Crystal; Space group; Method; Formation energy from the elements [eV atom⁻¹]
EuRh5InAs2; P4/mmm; DFT-PBE; -0.58
BaMg3In; I4mm; DFT-r2SCAN; -0.21